Computed values

CaLaGa3S7 in No. 4 by r2SCAN+rVV10 -> B0 55 GPa
YF3 in No. 221 by DFT-r2SCAN -> heat of formation -4.38 eV per atom [lab value: YF3 (YF3 type, Pnma): formation enthalpy = -1720 kJ/mol]
Bi2O2Se in No. 139 by r2SCAN+rVV10 (remark: with a line 68% as strong at 168 cm⁻¹) -> phonon frequency ω of the strongest Raman-active mode with 120 < ω < 400 cm⁻¹ 370 1/cm
BiPdSe in P213 by r2SCAN+rVV10 -> ρ_calc 9.67 g/cm3, signed distance to the hull of all other phases (positive above) -31 meV per atom, cohesive energy (E_coh) 3.63 eV per atom, density of states at the Fermi level 0.392 per eV per atom [lab value: density = 9.86 g/cm³ (padmaite, calculated from X-ray cell)]
InNb2S4 in No. 44, wavelength: 1240, thickness: 10 by r2SCAN, from the optical spectrum -> intraband plasma frequency 2.26 eV
Tc2PdPt8 in No. 12 by r2SCAN, harmonic -> maximum phonon frequency (r2SCAN) 225 1/cm, lowest wavenumber of the cell-doubling phonons calculated with r2SCAN (negative if imaginary) 44 1/cm, band-edge frequency ratio f_upper/f_lower of the first phononic bandgap calculated with r2SCAN (1 if no gap exists) 1, one-dimensional root-mean-square displacement of platinum at 0 K from r2SCAN 0.02786 Å, mean force constant of Pt (r2SCAN) 201 N/m, one-dimensional root-mean-square displacement of platinum at 298 K from r2SCAN 0.06 Å
Li2CuSn in F-43m by r2SCAN, from the optical spectrum -> intraband plasma frequency 6.81 eV
CuAlSeS in No. 24 by Boltzmann equation in r2SCAN+rVV10 -> coherence fraction κC/(κP + κC) at 300 K in vdW-corrected r2SCAN 2.07 %, highest-to-lowest directional ratio of lattice thermal conductivity κl at 300 K obtained by solving the BTE with r2SCAN force constants 1.07, r2SCAN BTE phonon thermal conductivity κph in the direction of poorest heat conduction at 300 K 5.64 W m-1 K-1, mean relative phonon linewidth at 300 K (dispersion-corrected r2SCAN) 2.5 %, directionally averaged lattice thermal conductivity κL at 300 K from the r2SCAN phonon BTE 5.83 W m-1 K-1
NiSi2 in No. 225 by r2SCAN, harmonic -> maximum phonon frequency (r2SCAN) 423 1/cm, lowest wavenumber of the cell-doubling phonons calculated with r2SCAN (negative if imaginary) 108 1/cm, band-edge frequency ratio f_upper/f_lower of the first phononic bandgap calculated with r2SCAN (1 if no gap exists) 1, harmonic vibrational heat capacity per unit volume at 298 K calculated with r2SCAN 2.702 MJ/(m³·K)
CdGaSbTe in No. 31, temperature: 300 by Boltzmann equation in the hybrid HSE06 -> average lattice thermal conductivity at 300 K (HSE06) 6.25 W m-1 K-1, HSE06-BTE phonon thermal conductivity at 300 K, minimised over all directions 5.22 W m-1 K-1, lattice thermal conductivity anisotropy ratio κ_max/κ_min at 300 K (BTE, HSE06) 1.40, mean ratio of phonon linewidth to phonon frequency at 300 K from the Boltzmann equation with HSE06 force constants 1.03 %, κC/(κP + κC) at 300 K (phonon BTE, HSE06) 0.87 %
FeAs2S4 in No. 62 by DFT-r2SCAN -> ρ_calc 3.79 g/cm3, signed distance to the hull of all other phases (positive above) 89 meV per atom, cohesive energy (E_coh) 3.40 eV per atom
MgCdSn2P4 in No. 82 by DFT-HSE06 -> calculated smallest direct gap 1.67 eV
InAlN2 in No. 156 by DFT-r2SCAN -> r2SCAN-BTE κl ∥ a at 300 K 98.77 W m-1 K-1, lattice contribution to the thermal conductivity along b at 300 K (Boltzmann transport, r2SCAN meta-GGA) 98.77 W m-1 K-1, c-axis κ_lat at 300 K from first-principles Boltzmann transport (r²SCAN) 68.02 W m-1 K-1, phonon mean free path at 50% cumulative lattice thermal conductivity at 300 K (BTE, r2SCAN) 233.4 nm, direction-averaged phonon thermal conductivity of the isotopically pure crystal at 300 K from the Boltzmann transport equation with r2SCAN 89.37 W m-1 K-1, four-phonon scattering fraction for heat-carrying modes at 300 K from the Boltzmann transport equation with r2SCAN 5.0 %
MgAs2 in No. 98, temperature: 300, grain: 1 by DFT-r2SCAN -> c-axis κ_lat at 300 K from first-principles Boltzmann transport (r²SCAN) 9.17 W m-1 K-1
MnGaAl2 in No. 139 by DFT-r2SCAN -> heat of formation -0.18 eV per atom
InIrO4 in No. 13, double counting: following, bands: r2scan, kelvin: 600, wavelength: 633 by r2SCAN+DMFT at 600 K with no U on the anions -> band gap in the paramagnetic state (DMFT optics) 0.0 eV, reflectance at a wavelength of 633 nm from dynamical mean-field theory 24 %, DMFT-calculated linear absorption coefficient for 633 nm light 22.9 per μm, conductivity spectral weight from 0 to 0.5 eV in DMFT, normalised to its band-theory value 94 %, solar absorptance αs of the smooth metallic surface (DMFT) 67 %, visible light transmittance of a 10 nm film (DMFT) 64.9 %
RbSrNb2O6 in No. 123 by DFT-r2SCAN -> B0 193 GPa
MgHf2N3 in Pnma by DFT-r2SCAN -> rigidity modulus 183 GPa, E 439 GPa
AlSiCN in No. 156 by r2SCAN's bands fitted to HSE06's (with spin-orbit coupling) -> HSE06 band gap of the underlying bands, including spin–orbit coupling 4.40 eV
CaGeF6 in R-3 by a model fitted to full electron-phonon transport (PBEsol, on bands fitted to HSE06's, with spin-orbit coupling) -> optimised power factor S²σ for hole doping (directional mean, model calibrated on full matrix elements) 0.5 μW/(cm K²)
ScZr3N4 in No. 221 by DFT-r2SCAN -> ρph(300 K) along the best-conducting direction (r2SCAN) 12.72 uOhm cm, resistivity anisotropy ρ_max/ρ_min (r2SCAN) 1.00, phonon-limited resistivity at 77 K from the Ziman formula (r2SCAN) 0.96 uOhm cm, temperature coefficient of the phonon-limited resistivity at 300 K in r2SCAN 0.446 % per K, electron transport lifetime τtr at 300 K (Drude model, r2SCAN) 6.5 fs, ħω_p (r²SCAN) 7.72 eV
SnW2O8 in P2/c by DFT-HSE06 -> lattice thermal conductivity along the most conductive direction at 300 K from the Boltzmann transport equation with HSE06 10.68 W m-1 K-1, increase in lattice thermal conductivity on isotopic purification at 300 K (HSE06) 0.57 %
Cu3GaTe4 in No. 121 by r2SCAN+rVV10 -> total magnetic moment per atom 0.00 Bohr magnetons per atom
bcc Fe in Im-3m, (110) surface by r2SCAN+rVV10 -> E_surf 2.84 J m-2 [lab value: Fe (Im-3m): mean surface energy = 1.95 J/m²]
TlSeS in No. 5 by DFT-HSE06 -> calculated band gap Eg 1.01 eV
NiRhGe in No. 62, (112) facet, non-spin-polarized by r2SCAN+rVV10 -> E_surf 2.14 J m-2
Na3WO3F3 in No. 146 by DFT-HSE06 -> calculated band gap Eg 6.27 eV
Sr12Al14O33 in No. 1 by PBE0 -> calculated band gap Eg 4.82 eV
BaSb2O6 in No. 63 by DFT-r2SCAN -> total magnetic moment per atom 0.00 Bohr magnetons per atom
HoAlO3 in Pnma by the Bethe-Salpeter equation for an X-ray absorption spectrum (on r2SCAN's bands) (remark: at one of O's 2 sites) -> BSE-calculated cross-section σ at the first peak of the oxygen K-edge NEXAFS spectrum 1.60 Mb
Bi2In2Se5 in P-3m1 by r2SCAN+rVV10 -> mean atomic volume 27.1 Å³ per atom
KBaPO4 in No. 62 by DFT-r2SCAN -> r2SCAN-BTE κl ∥ a at 300 K 1.24 W m-1 K-1, lattice contribution to the thermal conductivity along b at 300 K (Boltzmann transport, r2SCAN meta-GGA) 1.22 W m-1 K-1, c-axis κ_lat at 300 K from first-principles Boltzmann transport (r²SCAN) 1.08 W m-1 K-1, phonon mean free path at 50% cumulative lattice thermal conductivity at 300 K (BTE, r2SCAN) 8.9 nm, direction-averaged phonon thermal conductivity of the isotopically pure crystal at 300 K from the Boltzmann transport equation with r2SCAN 1.18 W m-1 K-1, four-phonon scattering fraction for heat-carrying modes at 300 K from the Boltzmann transport equation with r2SCAN 17.0 %